Calculated properties

vdW-DF2 predicts that SnSiAs2S2 (P1) (remark: doubtful: the cell and its end members may not have kept one structure) has an energy of mixing from SiAsS and SnAsS in the P-1 structure of 4.084 meV/atom.